Computed values

the gas-phase dissociative electron attachment e⁻ + Si(iPr)F2 → SiF2 + iPr⁻ by r2SCAN-D4//ωB97X-D3(BJ) (remark: not checked against measurements) -> 0 K thermochemical threshold energy 1.99 eV